We ran DFT-r2SCAN on an In atom (bonded to 5 O; 2.45 Å from the defect) at interstitial H (charge -1; as a hydroxyl; nearest metals In at 2.4 Å, In at 2.5 Å, Zn at 2.6 Å, Zn at 2.8 Å and In at 3.0 Å) in amorphous In-Zn-O with In:Zn = 1:3 (remark: not checked against measurements; a learned potential made the glass; it may ionize in a larger cell; metals trap two of the electrons, and in HSE06 such forms are almost never as stable as charge +1; without the cell's charged background, about 0.2 eV higher per unit of positive charge; with the core hole its sign may differ) and found that its initial-state In 1s binding energy relative to the average for indium in the defect-free film is -0.23 eV and its defect-induced initial-state shift in the In 1s binding energy of the same atom is 0.12 eV.
When an In atom (bonded to 5 O; to 6 O without the defect; 3.83 Å from the defect) at interstitial H (charge +1; as a hydroxyl; nearest metals Ga at 2.2 Å, In at 2.6 Å, In at 3.0 Å, Ga at 3.1 Å and In at 3.2 Å) in amorphous In-Ga-O with In:Ga = 3:1 is calculated with DFT-r2SCAN (remark: not checked against measurements; a learned potential made the glass; without the cell's charged background, about 0.2 eV higher per unit of positive charge; with the core hole its sign may differ), the initial-state In 1s binding energy relative to the average for indium in the defect-free film is 0.44 eV and the defect-induced initial-state shift in the In 1s binding energy of the same atom is 0.41 eV.
When an In atom (bonded to 4 O; to 5 O without the defect; 2.44 Å from the defect) at an O vacancy holding one H (charge +1; as H on metal; the missing O was bonded to 2 In and 2 Ga; nearest metals Ga at 1.9 Å, Ga at 2.2 Å, In at 2.4 Å, In at 2.4 Å and Zn at 3.5 Å) in amorphous In-Ga-Zn oxide (In:Ga:Zn = 2:3:1) is calculated with DFT-r2SCAN (remark: not checked against measurements; a learned potential made the glass; without the cell's charged background, about 0.2 eV higher per unit of positive charge; with the core hole its sign may differ), the initial-state In 1s binding energy relative to the average for indium in the defect-free film is 0.56 eV and the defect-induced initial-state shift in the In 1s binding energy of the same atom is 0.48 eV.
When an In atom (with a share of the trapped electrons; neighbours O at 2.10, 2.38 and 2.54 Å; nearest metal Ga at 3.04 Å; 2.52 Å from the defect) at an O vacancy holding one H (charge -1; as H on metal; the missing O was bonded to 1 In and 3 Ga; nearest metals Ga at 1.7 Å, Ga at 1.9 Å, Ga at 2.2 Å, In at 2.5 Å and Ga at 3.4 Å) in amorphous In-Ga oxide (In:Ga = 1:2) is calculated with DFT-r2SCAN (remark: not checked against measurements; a learned potential made the glass; it may ionize in a larger cell; metals trap two of the electrons, and in HSE06 such forms are almost never as stable as charge +1; without the cell's charged background, about 0.2 eV higher per unit of positive charge; with the core hole its sign may differ), the initial-state In 1s binding energy relative to the average for indium in the defect-free film is -0.23 eV and the defect-induced initial-state shift in the In 1s binding energy of the same atom is -0.37 eV.
We ran DFT-r2SCAN on an In atom (bonded to 5 O; 3.03 Å from the defect) at an O vacancy with one H 2.5 Å away (charge -1; as H on metal; the missing O was bonded to 3 In and 1 Ga; the metals nearest to the vacant site are Ga at 1.6 Å, In at 2.1 Å, In at 2.2 Å, In at 2.4 Å and In at 3.6 Å) in a-In–Ga–Zn–O with cation ratio In:Ga:Zn = 10:1:1 (remark: not checked against measurements; a learned potential made the glass; the structure isn't a minimum in HSE06; metals trap two of the electrons, and in HSE06 such forms are almost never as stable as charge +1; without the cell's charged background, about 0.2 eV higher per unit of positive charge; with the core hole its sign may differ) and found that its initial-state In 1s binding energy relative to the average for indium in the defect-free film is -0.36 eV and its defect-induced initial-state shift in the In 1s binding energy of the same atom is -0.03 eV.
When an In atom (neighbours O at 2.13, 2.16, 2.17 and 2.28 Å; H at 1.75 Å; nearest metal Ga at 3.16 Å; 1.75 Å from the defect) at two interstitial H from a split H2 (charge 0; as one H on metal and a hydroxyl; the metals nearest to either H are In at 1.7 Å, Zn at 2.5 Å, Ga at 2.6 Å, In at 2.6 Å and Ga at 3.0 Å) in a-In–Ga–Zn–O with cation ratio In:Ga:Zn = 2:1:1 is calculated with DFT-r2SCAN (remark: not checked against measurements; a learned potential made the glass; the structure isn't a minimum in HSE06; with the core hole its sign may differ), the initial-state In 1s binding energy relative to the average for indium in the defect-free film is -0.04 eV and the defect-induced initial-state shift in the In 1s binding energy of the same atom is -0.60 eV.
We ran DFT-r2SCAN on an In atom (with a share of the trapped electrons; neighbours O at 2.17, 2.22, 2.26, 2.29 and 2.34 Å; nearest metal In at 2.86 Å; 1.82 Å from the defect) at an O vacancy with one H 2.8 Å away (charge -1; as H on metal; the missing O was bonded to 3 In; the metals nearest to the vacant site are In at 1.6 Å, In at 1.8 Å, In at 2.3 Å, In at 3.2 Å and Ga at 3.6 Å) in a-In–Ga–Zn–O with cation ratio In:Ga:Zn = 3:1:1 (remark: not checked against measurements; a learned potential made the glass; it may ionize in a larger cell; metals trap two of the electrons, and in HSE06 such forms are almost never as stable as charge +1; without the cell's charged background, about 0.2 eV higher per unit of positive charge; with the core hole its sign may differ) and found that its initial-state In 1s binding energy relative to the average for indium in the defect-free film is 0.17 eV and its defect-induced initial-state shift in the In 1s binding energy of the same atom is 0.60 eV.
When an In atom (bonded to 6 O; 3.90 Å from the defect) at interstitial H (charge +1; as a hydroxyl; nearest metals Zn at 2.5 Å, In at 2.5 Å, In at 2.8 Å, In at 2.9 Å and Ga at 2.9 Å) in a-In–Ga–Zn–O with cation ratio In:Ga:Zn = 3:1:2 is calculated with DFT-r2SCAN (remark: not checked against measurements; a learned potential made the glass; without the cell's charged background, about 0.2 eV higher per unit of positive charge; with the core hole its sign may differ), the initial-state In 1s binding energy relative to the average for indium in the defect-free film is -0.01 eV and the defect-induced initial-state shift in the In 1s binding energy of the same atom is 0.14 eV.
When an In atom (bonded to 6 O; 2.67 Å from the defect) at an O vacancy holding one H (charge +1; as H on metal; the missing O was bonded to 2 In and 1 Ga; nearest metals Ga at 1.9 Å, In at 2.1 Å, In at 2.7 Å, In at 3.3 Å and In at 3.5 Å) in amorphous In-Ga oxide (In:Ga = 2:1) is calculated with DFT-r2SCAN (remark: not checked against measurements; a learned potential made the glass; without the cell's charged background, about 0.2 eV higher per unit of positive charge; with the core hole its sign may differ), the initial-state In 1s binding energy relative to the average for indium in the defect-free film is 0.56 eV and the defect-induced initial-state shift in the In 1s binding energy of the same atom is 0.61 eV.
When an In atom (with a share of the trapped electrons; neighbours O at 2.09, 2.12, 2.19 and 2.22 Å; nearest metal In at 2.87 Å; 4.29 Å from the defect) at interstitial H (charge -1; as a hydroxyl; nearest metals Zn at 2.5 Å, In at 2.8 Å, In at 3.0 Å, In at 3.1 Å and Zn at 3.2 Å) in amorphous In-Ga-Zn oxide (In:Ga:Zn = 2:1:2) is calculated with DFT-r2SCAN (remark: not checked against measurements; a learned potential made the glass; metals trap two of the electrons, and in HSE06 such forms are almost never as stable as charge +1; without the cell's charged background, about 0.2 eV higher per unit of positive charge; with the core hole its sign may differ), the initial-state In 1s binding energy relative to the average for indium in the defect-free film is 0.02 eV and the defect-induced initial-state shift in the In 1s binding energy of the same atom is 0.00 eV.
We ran DFT-r2SCAN on an In atom (bonded to 6 O; 3.55 Å from the defect) at an O vacancy holding one H (charge -1; as H on metal; the missing O was bonded to 4 Zn; nearest metals Zn at 1.7 Å, Zn at 1.8 Å, Zn at 1.9 Å, Zn at 2.1 Å and Zn at 3.2 Å) in amorphous In-Zn-O with In:Zn = 1:5 (remark: not checked against measurements; a learned potential made the glass; it may ionize in a larger cell; metals trap two of the electrons, and in HSE06 such forms are almost never as stable as charge +1; without the cell's charged background, about 0.2 eV higher per unit of positive charge; with the core hole its sign may differ) and found that its initial-state In 1s binding energy relative to the average for indium in the defect-free film is -0.48 eV and its defect-induced initial-state shift in the In 1s binding energy of the same atom is 0.05 eV.
When an In atom (bonded to 6 O; to 5 O without the defect; 3.95 Å from the defect) at an O vacancy with one H 4.1 Å away (charge +1; as H on metal; the missing O was bonded to 4 In; the metals nearest to the vacant site are In at 2.2 Å, In at 2.3 Å, In at 2.5 Å, In at 2.7 Å and Zn at 2.9 Å) in amorphous In-Zn-O with In:Zn = 5:1 is calculated with DFT-r2SCAN (remark: not checked against measurements; a learned potential made the glass; without the cell's charged background, about 0.2 eV higher per unit of positive charge; with the core hole its sign may differ), the initial-state In 1s binding energy relative to the average for indium in the defect-free film is 0.15 eV and the defect-induced initial-state shift in the In 1s binding energy of the same atom is -0.10 eV.
We ran DFT-r2SCAN on an In atom (bonded to 6 O; 3.91 Å from the defect) at an O vacancy holding one H (charge -1; as H on metal; the missing O was bonded to 2 In, 1 Ga and 1 Zn; nearest metals In at 1.7 Å, Ga at 1.8 Å, Zn at 2.3 Å, In at 2.5 Å and Zn at 3.8 Å) in a-In–Ga–Zn–O with cation ratio In:Ga:Zn = 4:1:1 (remark: not checked against measurements; a learned potential made the glass; metals trap two of the electrons, and in HSE06 such forms are almost never as stable as charge +1; without the cell's charged background, about 0.2 eV higher per unit of positive charge; with the core hole its sign may differ) and found that its initial-state In 1s binding energy relative to the average for indium in the defect-free film is 0.08 eV and its defect-induced initial-state shift in the In 1s binding energy of the same atom is 0.02 eV.
We ran DFT-r2SCAN on an In atom (bonded to 5 O; 3.53 Å from the defect) at an O vacancy holding one H (charge +1; as H on metal; the missing O was bonded to 1 In and 3 Zn; nearest metals Zn at 1.9 Å, Zn at 2.0 Å, In at 2.3 Å, Zn at 2.6 Å and Zn at 3.4 Å) in amorphous In-Zn-O with In:Zn = 1:2 (remark: not checked against measurements; a learned potential made the glass; without the cell's charged background, about 0.2 eV higher per unit of positive charge; with the core hole its sign may differ) and found that its initial-state In 1s binding energy relative to the average for indium in the defect-free film is 0.19 eV and its defect-induced initial-state shift in the In 1s binding energy of the same atom is 0.11 eV.
We ran DFT-r2SCAN on an In atom (neighbours O at 2.10, 2.19, 2.21 and 2.28 Å; H at 1.81 Å; nearest metal In at 3.02 Å; 1.81 Å from the defect) at an O vacancy holding two H (charge 0; as two H on metals; the missing O was bonded to 4 In; nearest metals In at 2.1 Å, In at 2.3 Å, In at 2.4 Å, In at 2.8 Å and Zn at 3.7 Å) in amorphous In-Zn-O with In:Zn = 2:1 (remark: not checked against measurements; a learned potential made the glass; with the core hole its sign may differ) and found that its initial-state In 1s binding energy relative to the average for indium in the defect-free film is 0.38 eV and its defect-induced initial-state shift in the In 1s binding energy of the same atom is 0.03 eV.
When an In atom (bonded to 5 O; to 6 O without the defect; 3.42 Å from the defect) at an O vacancy (charge 0; the missing O was bonded to 1 In and 2 Ga; nearest metals In at 1.4 Å, Ga at 1.5 Å, Ga at 2.5 Å, In at 3.4 Å and Ga at 3.6 Å) in amorphous In-Ga oxide (In:Ga = 1:5) is calculated with DFT-r2SCAN (remark: not checked against measurements; a learned potential made the glass; with the core hole its sign may differ), the initial-state In 1s binding energy relative to the average for indium in the defect-free film is 0.03 eV and the defect-induced initial-state shift in the In 1s binding energy of the same atom is -0.15 eV.
We ran DFT-r2SCAN on an In atom (bonded to 4 O and 1 H; to 5 O without the defect; 1.83 Å from the defect) at an O vacancy holding one H (charge -1; as H on metal; the missing O was bonded to 2 In and 2 Zn; nearest metals Zn at 1.8 Å, In at 1.9 Å, In at 1.9 Å, Zn at 2.5 Å and Zn at 3.1 Å) in a-In–Ga–Zn–O with cation ratio In:Ga:Zn = 5:1:6 (remark: not checked against measurements; a learned potential made the glass; the structure isn't a minimum in HSE06; metals trap two of the electrons, and in HSE06 such forms are almost never as stable as charge +1; without the cell's charged background, about 0.2 eV higher per unit of positive charge; with the core hole its sign may differ) and found that its initial-state In 1s binding energy relative to the average for indium in the defect-free film is 0.90 eV and its defect-induced initial-state shift in the In 1s binding energy of the same atom is 0.39 eV.
We ran DFT-r2SCAN on an In atom (bonded to 5 O; 3.37 Å from the defect) at interstitial H (charge -1; as H on metal; nearest metals Ga at 1.6 Å, Zn at 2.7 Å, Ga at 3.1 Å, Ga at 3.2 Å and Zn at 3.3 Å) in a-In–Ga–Zn–O with cation ratio In:Ga:Zn = 1:4:1 (remark: not checked against measurements; a learned potential made the glass; usually not the lowest form at this charge; without the cell's charged background, about 0.2 eV higher per unit of positive charge; with the core hole its sign may differ) and found that its initial-state In 1s binding energy relative to the average for indium in the defect-free film is -0.18 eV and its defect-induced initial-state shift in the In 1s binding energy of the same atom is -0.04 eV.
We ran DFT-r2SCAN on an In atom (bonded to 5 O; 4.00 Å from the defect) at interstitial H (charge -1; as a hydroxyl; nearest metals In at 2.6 Å, In at 2.7 Å, In at 2.7 Å, In at 2.7 Å and In at 2.9 Å) in amorphous In2O3 (remark: not checked against measurements; a learned potential made the glass; it may ionize in a larger cell; metals trap two of the electrons, and in HSE06 such forms are almost never as stable as charge +1; without the cell's charged background, about 0.2 eV higher per unit of positive charge; with the core hole its sign may differ) and found that its initial-state In 1s binding energy relative to the average for indium in the defect-free film is 0.27 eV and its defect-induced initial-state shift in the In 1s binding energy of the same atom is -0.09 eV.
We ran DFT-r2SCAN on an In atom (with a share of the trapped electrons; neighbours O at 2.15, 2.29, 2.29, 2.36 and 2.38 Å; nearest metal Zn at 2.79 Å; 3.97 Å from the defect) at an O vacancy holding one H (charge -1; as H on metal; the missing O was bonded to 1 In and 2 Zn; nearest metals Zn at 1.8 Å, In at 2.4 Å, Zn at 2.4 Å, In at 3.4 Å and Zn at 3.7 Å) in amorphous In-Zn-O with In:Zn = 1:1 (remark: not checked against measurements; a learned potential made the glass; it may ionize in a larger cell; metals trap two of the electrons, and in HSE06 such forms are almost never as stable as charge +1; without the cell's charged background, about 0.2 eV higher per unit of positive charge; with the core hole its sign may differ) and found that its initial-state In 1s binding energy relative to the average for indium in the defect-free film is -0.11 eV and its defect-induced initial-state shift in the In 1s binding energy of the same atom is -0.35 eV.
When an In atom (with a share of the trapped electrons; neighbours O at 2.14, 2.22, 2.23 and 2.26 Å; nearest metal Zn at 2.63 Å; 4.28 Å from the defect) at interstitial H (charge -1; as a hydroxyl; nearest metals Zn at 2.3 Å, Zn at 2.7 Å, Zn at 2.7 Å, Ga at 2.8 Å and In at 2.8 Å) in a-In–Ga–Zn–O with cation ratio In:Ga:Zn = 1:1:4 is calculated with DFT-r2SCAN (remark: not checked against measurements; a learned potential made the glass; metals trap two of the electrons, and in HSE06 such forms are almost never as stable as charge +1; includes a lasting rearrangement of the glass; without the cell's charged background, about 0.2 eV higher per unit of positive charge; with the core hole its sign may differ), the initial-state In 1s binding energy relative to the average for indium in the defect-free film is 0.16 eV and the defect-induced initial-state shift in the In 1s binding energy of the same atom is 0.23 eV.
We ran DFT-r2SCAN on an In atom (neighbours O at 2.04, 2.14, 2.28, 2.41 and 2.58 Å; H at 1.78 Å; nearest metal In at 3.14 Å; 1.78 Å from the defect) at an O vacancy with one H 3.6 Å away (charge -1; as H on metal; the missing O was bonded to 2 In and 1 Zn; the metals nearest to the vacant site are Zn at 1.4 Å, Ga at 1.5 Å, In at 2.4 Å, Zn at 2.9 Å and Zn at 3.5 Å) in a-InGaZnO₄ obtained at a quenching rate of 3 K ps⁻¹ (remark: not checked against measurements; a learned potential made the glass; metals trap two of the electrons, and in HSE06 such forms are almost never as stable as charge +1; without the cell's charged background, about 0.2 eV higher per unit of positive charge; with the core hole its sign may differ) and found that its initial-state In 1s binding energy relative to the average for indium in the defect-free film is 0.42 eV and its defect-induced initial-state shift in the In 1s binding energy of the same atom is 0.44 eV.
When an In atom (with a share of the trapped electrons; neighbours O at 2.15, 2.17, 2.26 and 2.60 Å; nearest metal Zn at 2.61 Å; 3.01 Å from the defect) at interstitial H (charge -1; as a hydroxyl; nearest metals Zn at 2.4 Å, Zn at 2.5 Å, In at 2.7 Å, In at 3.0 Å and Zn at 3.1 Å) in amorphous In-Ga-Zn oxide (In:Ga:Zn = 5:1:3) is calculated with DFT-r2SCAN (remark: not checked against measurements; a learned potential made the glass; it may ionize in a larger cell; metals trap two of the electrons, and in HSE06 such forms are almost never as stable as charge +1; without the cell's charged background, about 0.2 eV higher per unit of positive charge; with the core hole its sign may differ), the initial-state In 1s binding energy relative to the average for indium in the defect-free film is 0.09 eV and the defect-induced initial-state shift in the In 1s binding energy of the same atom is 0.01 eV.
When an In atom (neighbours O at 2.10, 2.11, 2.15, 2.27 and 2.41 Å; H at 1.90 Å; nearest metal In at 3.17 Å; 1.9 Å from the defect) at an O vacancy holding one H (charge -1; as H on metal; the missing O was bonded to 2 In and 2 Zn; nearest metals In at 2.2 Å, In at 2.3 Å, Zn at 2.4 Å, Ga at 2.9 Å and Zn at 3.0 Å) in a-In–Ga–Zn–O with cation ratio In:Ga:Zn = 2:1:3 is calculated with DFT-r2SCAN (remark: not checked against measurements; a learned potential made the glass; it may ionize in a larger cell; metals trap two of the electrons, and in HSE06 such forms are almost never as stable as charge +1; without the cell's charged background, about 0.2 eV higher per unit of positive charge; with the core hole its sign may differ), the initial-state In 1s binding energy relative to the average for indium in the defect-free film is -0.18 eV and the defect-induced initial-state shift in the In 1s binding energy of the same atom is 0.12 eV.
When an In atom (with a share of the trapped electrons; neighbours O at 2.13, 2.14, 2.35, 2.37 and 2.48 Å; nearest metal In at 2.98 Å; 5.54 Å from the defect) at interstitial H (charge -1; as a hydroxyl; nearest metals Ga at 2.5 Å, Ga at 2.6 Å, Ga at 2.6 Å, In at 2.8 Å and In at 2.8 Å) in a-In–Ga–Zn–O with cation ratio In:Ga:Zn = 3:2:1 is calculated with DFT-r2SCAN (remark: not checked against measurements; a learned potential made the glass; it may ionize in a larger cell; metals trap two of the electrons, and in HSE06 such forms are almost never as stable as charge +1; includes a lasting rearrangement of the glass; without the cell's charged background, about 0.2 eV higher per unit of positive charge; with the core hole its sign may differ), the initial-state In 1s binding energy relative to the average for indium in the defect-free film is 0.31 eV and the defect-induced initial-state shift in the In 1s binding energy of the same atom is 0.20 eV.